Simulation summary

EtCOOH adsorbed on bare CoSi2(111), ending in a Si-Co-Si trilayer, coverage 0.91 per nm², reacted: split into C3H5O (on Co and Si) and OH (on Si), 1 C-O bond opened by rev-vdW-DF2 (remark: not checked against measurements; other products may be lower) -> reactive adsorption energy from the gas (negative if exothermic) -1.59 eV
AlMe2Cl adsorbed on fluorinated rutile GeO2(110), with 5.6 terminal F and 5.6 bridging F per nm², coverage 0.93 per nm², reacted: AlC2H6FCl (with F from the surface, on F), 1 Al-C bond opened and 1 C-C bond formed by RPBE-D3//r2SCAN+rVV10 (remark: not checked against measurements; electrons probably enter the slab's conduction band, so it's sensitive to the cell and method; depends on the slab's thickness; counts from the monomer, though the vapour can be largely dimers; other products may be lower) -> reactive adsorption energy from the gas (negative if exothermic) -2.21 eV
SiCl4 + bare WC(0001) (W-terminated) system, coverage 1.14 per nm², reacted: split into SiCl2 (on W) and 2 × Cl (on W), 2 Si-Cl bonds opened by r2SCAN+rVV10 (remark: this method missed its lab check; other products may be lower) -> reactive adsorption energy from the gas (negative if exothermic) -4.50 eV
SiH2(NHtBu)2 adsorbed on TiN(111), with a full layer of O in the places of the next N, coverage 0.68 per nm², reacted: its Si on 1 O, rearranged, and in the adsorbate 1 Si-H bond opened and 1 N-H bond formed by r2SCAN+rVV10 (remark: not checked against measurements; an idealized termination; other products may be lower) -> reactive adsorption energy from the gas (negative if exothermic) -2.54 eV
AsH3 on clean NiAl(110), coverage 1.08 per nm², reacted: split into AsH (on Al and Ni) and 2 × H (on Ni), 2 As-H bonds opened by vdW-DF2 (remark: the same calculation in r2SCAN+rVV10 missed its lab check; other products may be lower) -> reactive adsorption energy from the gas (negative if exothermic) -0.59 eV
adsorbed O3 on a bare monoclinic HfO2 (001) surface, coverage 0.95 per nm², reacted: split into O2 (on Hf) and O (on Hf and O), 1 O-O bond opened by r2SCAN+rVV10 (remark: the surface is metastable, as it has a lower form; other products may be lower) -> reactive adsorption energy from the gas (negative if exothermic) -1.97 eV
SiH2Cl2 on clean RuAl(110), coverage 1.00 per nm², reacted: split into SiCl (on Ru), 2 × H (on Ru) and Cl (on Al and Ru), 2 Si-H and 1 Si-Cl bonds opened by r2SCAN+rVV10 (remark: this method missed its lab check; other products may be lower) -> reactive adsorption energy from the gas (negative if exothermic) -4.50 eV
H2O adsorbate on the clean (110) surface of tantalum, coverage 0.81 per nm², reacted: split into OH (on Ta) and H (on Ta), 1 O-H bond opened by rev-vdW-DF2 (remark: the same calculation in r2SCAN+rVV10 missed its lab check; other products may be lower) -> reactive adsorption energy from the gas (negative if exothermic) -3.00 eV
adsorbed ClF3 on CH3-terminated amorphous SiO2, with 4.1 CH3 per nm² bonded to surface Si, coverage 0.69 per nm², reacted: split into FCl (unbound), CH3F (with CH3 from the surface, unbound) and F (on Si), 2 Cl-F bonds opened by RPBE-D3//r2SCAN+rVV10 (remark: not checked against measurements; one small patch, and a learned potential made the glass; other products may be lower) -> reactive adsorption energy from the gas (negative if exothermic) -5.71 eV
GaEt3 adsorbed on bare α-Al2O3(0001), coverage 0.73 per nm², reacted: split into GaC4H10 (on Al and O) and C2H5 (on Al), 1 Ga-C bond opened by HSE06-D3//r2SCAN+rVV10 (remark: not checked against measurements; other products may be lower) -> reactive adsorption energy from the gas (negative if exothermic) -2.98 eV
HCOOH on the (0001) face of hydroxylated hexagonal La2O3 with 10.0 OH/nm², coverage 0.83 per nm², reacted: split into CHO2 (on La) and H (on O), 1 O-H bond opened by r2SCAN+rVV10 (remark: not checked against measurements; one of several forms of this termination; the surface is metastable, as it has a lower form; other products may be lower) -> reactive adsorption energy from the gas (negative if exothermic) -1.88 eV
adsorbed AsH3 on a bare β-Ga2O3 (010) surface, coverage 0.73 per nm², reacted: split into AsH2 (on Ga) and H (on O), 1 As-H bond opened by HSE06-D3//r2SCAN+rVV10 (remark: not checked against measurements; the surface is metastable, as it has a lower form; other products may be lower) -> reactive adsorption energy from the gas (negative if exothermic) -2.50 eV
AlHMe2 adsorbed on bare Ir(111), coverage 0.98 per nm², reacted: split into AlCH3 (on Ir), H (on Ir) and CH3 (on Ir), 1 Al-H and 1 Al-C bonds opened by vdW-DF2 (remark: the same calculation in r2SCAN+rVV10 missed its lab check; counts from the monomer, though the vapour can be largely dimers; other products may be lower) -> reactive adsorption energy from the gas (negative if exothermic) -2.53 eV
atomic N adsorbate on Si(110) capped with one H per top Si atom, coverage 0.80 per nm², reacted: NH (with H from the surface, on Si) by RPBE-D3//r2SCAN+rVV10 (remark: not checked against measurements; other products may be lower) -> reactive adsorption energy from the gas (negative if exothermic) -4.39 eV
ZnEt2 adsorbed on bare AlN(10-10), coverage 0.59 per nm², reacted: split into ZnC2H5 (on N) and C2H5 (on Al), 1 Zn-C bond opened by rev-vdW-DF2//r2SCAN+rVV10 (remark: not checked against measurements; other products may be lower) -> reactive adsorption energy from the gas (negative if exothermic) -2.46 eV
OH adsorbed on θ-TaN(0001), with a full layer of NH in the places of the next N, coverage 1.12 per nm², reacted: OH2 (with H from the surface, unbound) by RPBE (remark: not checked against measurements; an idealized termination; other products may be lower) -> reactive adsorption energy from the gas (negative if exothermic) -2.33 eV